Calculated properties

- C$_6$H$_8$CoO$_4$ in C2/c, point defect v$_{\mathrm{C}}$ (q = 0), site 8f at 0.14 0.36 0.06, C-rich: r2SCAN+rVV10 defect formation energy without geometry optimisation 9.21 eV, ΔM$_{tot}$ 0.0 μB
- Ni3PtSi4 in P21/m, neutral Ni vacancy, site 2e at 0.51 0.25 0.9, Ni-rich: DFT-r2SCAN defect formation energy without geometry optimisation 1.90 eV, ΔM$_{tot}$ 0.0 μB
- CeMgNi4 in F-43m, neutral Mg vacancy, Mg-rich: DFT-r2SCAN defect formation energy without geometry optimisation 1.69 eV, ΔM$_{tot}$ 0.0 μB
- Ca$_7$Ge$_2$NbN$_9$ in P2$_1$/m, point defect v$_{\mathrm{N}}$ (q = 0), site 2e at 0.23 0.25 0.74, N-rich: DFT-r2SCAN defect formation energy without geometry optimisation 3.04 eV, ΔM$_{tot}$ 1 μB